Crystal	System	Theory	Remark	²H quadrupole coupling constant C_Q [MHz]	Asymmetry parameter η of the electric field gradient tensor
amorphous InGaZnO4 of low density (5.53 g/cm³)	H atom (neighbours Ga at 1.59 Å (which has 3 O), Zn at 1.93 Å (2 O); nearest O at 2.77 and 2.80 Å) at an O vacancy holding one H (charge -1; as H on metal; the missing O was bonded to 1 Ga and 2 Zn; nearest metals Ga at 1.8 Å, Zn at 2.1 Å, Zn at 2.6 Å, In at 2.9 Å and Ga at 3.1 Å)	DFT-r2SCAN	such values missed their lab check, which had only other elements; a learned potential made the glass; the structure isn't a minimum in HSE06; it may ionize in a larger cell; metals trap two of the electrons, and in HSE06 such forms are almost never as stable as charge +1; includes a lasting rearrangement of the glass	0.068	0.27